Computed values

[DFT-PBEsol] NaAgC2 [P4/mmm], (110) surface, 10.5 Å film: electron affinity (EA) = 3.85 eV
[DFT-PBEsol] CdZnS₂(110) surface [Pmn2₁], 10.2 Å film: electron affinity (EA) = 4.16 eV
[HISS] CsBeF₃(001) surface [P2₁2₁2₁], 19.4 Å film: electron affinity (EA) = 0.40 eV
[HISS] BaAgBiSe₃(010) surface [P2₁/m], 8.5 Å film: electron affinity (EA) = 3.23 eV